{"compound": "Os adatom on bare InAs(110)", "method": "HSE06+D3(BJ)//r2SCAN+rVV10", "remark": "the same calculation in r2SCAN+rVV10 missed its lab check on metal adatoms; the adatom is metastable, as it's lower once it enters or rearranges the surface", "atomic adsorption energy with respect to the isolated atom (negative means binding) [eV]": -3.014}